Computed values

Crystal	Case	Functional	Remark	Quadrupole interaction constant C_Q of the ⁷¹Ga nucleus [MHz]	Electric field gradient asymmetry parameter
InGaZnO4 quenched into the amorphous state at 270 K ps⁻¹	Ga atom (neighbours O at 1.85, 1.86 and 1.87 Å; H at 1.57 Å; nearest metal Zn at 2.63 Å; 1.57 Å from the defect) at interstitial H (charge -1; as H on metal; nearest metals Ga at 1.6 Å, Ga at 2.0 Å, In at 2.6 Å, Zn at 3.5 Å and Zn at 3.5 Å)	HSE06 on r2SCAN geometries	such values missed their lab check; a learned potential made the glass; usually not the lowest form at this charge	-15.7	0.17
a-In–Ga–Zn–O with cation ratio In:Ga:Zn = 1:3:2	Ga atom (bonded to 4 O; 2.47 Å from the defect) at an O vacancy holding two H (charge +2; as one H on metal and a hydroxyl; the missing O was bonded to 2 In and 1 Ga; nearest metals Ga at 1.9 Å, In at 2.1 Å, In at 2.2 Å, Ga at 3.2 Å and Ga at 3.2 Å)	r²SCAN	such values missed their lab check; a learned potential made the glass	17.3	0.85